Calculated properties

Within LDA, TiO2:Si (rutile, 1 Si_Ti in 8 f.u.) ((001) film, 0% epitaxial strain, C2/m structure) (remark: not checked against measurements) is found to have an energy of the strained cell relative to the stress-free cell of 0.0 meV per formula unit and an in-plane stress (σxx + σyy)/2 (tensile positive) of 0.0 GPa.
Within r²SCAN+rVV10, the reaction O-[C3H9Si]* + Hf(OiPr)4 → O-Hf(OiPr)3* + [C3H9Si]OiPr (Hf(OiPr)4 = tetraisopropoxohafnium) at a full inhibitor layer of (dimethylamino)trimethylsilane (bound by SiMe3(NMe2) + H* → SiC3H9* + C2H7N; 2.8 per nm²), less one molecule per cell, on amorphous SiO2 with 4.1 OH per 100 Å² of surface (A = 1.45 nm² per cell) (remark: not checked against measurements; one patch of a glass that a learned potential made; the slab has a lower form; the top may be a constrained point on the way into the layer) is found to have a saddle-point energy relative to the isolated reactants of -0.34 eV.
Within HSE06 ΔSCF on r²SCAN+rVV10 geometries, a C atom (in C2H6N; bonded to 3 H and N; C-N 1.44 Å) of the adsorbed product of the step Hf(NMe2)4 → Hf(NMe2)3* + NMe2* on bare AlN(10-10) (coverage 1.08 per nm²) (remark: its lab check passed, but had no case like this; the product may have lower forms) is found to have an EB(C 1s) (adsorbate-free surface E_vac = 0, calibrated to one experimental line) of 290.45 eV.
H2O adsorbed on a full inhibitor layer of acetylacetone (enol) (bound by Hacac + OH* → C5H7O2* + H2O; 3.3 per nm²) on amorphous HfO2 with 6.7 OH per 100 Å² of surface (A = 1.19 nm² per cell) was studied in transition-state theory on rev-vdW-DF2//r²SCAN+rVV10 (remark: r2SCAN+rVV10 missed its lab check on layers' densities and losses; one patch of a glass that a learned potential made), where its Ea(molecular desorption, 250 °C) in the Arrhenius rate law equals 0.69 eV, its log10 of the molecular desorption rate constant in s⁻¹ at 150 °C equals 7.9, its log10 of the molecular desorption rate constant in s⁻¹ at 250 °C equals 9.5, its log10 of the molecular desorption rate constant in s⁻¹ at 350 °C equals 10.5 and its log10 of the molecular desorption rate constant in s⁻¹ at 450 °C equals 11.3.
Within transition-state theory on rev-vdW-DF2//r²SCAN+rVV10, H2 adsorbed on amorphous Si3N4 with 4.3 NH2 and 4.3 NH per nm², carrying the product of Mo(CO)6 → Mo(CO)5* + CO (A = 1.16 nm² per cell) (remark: not checked against measurements; one patch of a glass that a learned potential made; the slab has a lower form) is found to have an Ea(molecular desorption, 250 °C) in the Arrhenius rate law of 0.01 eV, a log10 of the molecular desorption rate constant in s⁻¹ at 150 °C of 12.7, a log10 of the molecular desorption rate constant in s⁻¹ at 250 °C of 12.8, a log10 of the molecular desorption rate constant in s⁻¹ at 350 °C of 12.8 and a log10 of the molecular desorption rate constant in s⁻¹ at 450 °C of 12.7.
Within HSE06-D3(BJ)//r²SCAN+rVV10, the reaction AsH3 → AsH2* + H* (opening one of the surface's Si-Si bonds) on 2×1-reconstructed Si(100) with both atoms of each dimer terminated by one Cl apiece (A = 1.18 nm² per cell) (remark: r2SCAN+rVV10 missed its lab check on barriers) is found to have a barrier height measured from the adsorbed state of 1.93 eV and a saddle-point energy relative to the isolated reactants of 1.73 eV.
Within CCSD(T)//PBE0-D3(BJ), the gas-phase reaction AlH3(CO) → AlH3 + CO is found to have an enthalpy of bond dissociation at 298 K of 39.5 kJ/mol.
COOH(a) → CO2(a) + H(a) on the Ni(111) facet was studied in r²SCAN+rVV10//rev-vdW-DF2 (remark: not checked against measurements), where its energy change of the surface reaction, each species adsorbed on its own equals -0.01 eV.
The reaction Br(g) → Br(surface) on Br/RuAl(110) with 1.0 Br atoms nm⁻² adsorbed on the originally clean surface (surface area of 1.00 nm² per cell) was studied in r²SCAN+rVV10 (remark: this method missed its lab check; r2SCAN+rVV10's magnetism here may be an artefact), where its cumulative average reaction energy up to this coverage, starting from zero equals -3.52 eV.
An O atom (bonded to 1 In, 1 Ga and 2 Zn; 2.68 Å from the defect) at interstitial H (charge -1; as H on metal; nearest metals Zn at 1.7 Å, In at 1.9 Å, Zn at 2.4 Å, In at 3.1 Å and Ga at 3.5 Å) in amorphous InGaZnO4 was studied in r2SCAN (remark: such values missed their lab check; a learned potential made the glass; usually not the lowest form at this charge), where its ¹⁷O quadrupole coupling C_Q (eQV_zz/h) equals -1.94 MHz and its quadrupole asymmetry parameter η equals 0.79.
The reaction La* + 3 F* + TMEDA(g) → La vacancy + LaF3(TMEDA)(g) (TMEDA = tetramethylethylenediamine) at a top La atom (originally bonded to 9 F) on LaF3 (0001) (surface area of 1.33 nm² per cell) was studied in r²SCAN+rVV10 (remark: not checked against measurements), where its net reaction energy per atom removed equals 4.48 eV.
Within ωB97X-D3(BJ), gaseous MoO(OH)2⁻ (doublet, anion of: dihydroxooxomolybdenum) is found to have a Hirshfeld charge of the molybdenum atom of 0.23 e, a Hirshfeld charge of the monatomic O ligand on the Mo center of -0.50 e, a Hirshfeld charge on each OH ligand of -0.37 e, a Hirshfeld spin density on Mo of 0.95, an unpaired spin population on the terminal O of the central Mo from Hirshfeld analysis of -0.03 and a spin population of each hydroxido ligand (Hirshfeld) of 0.04.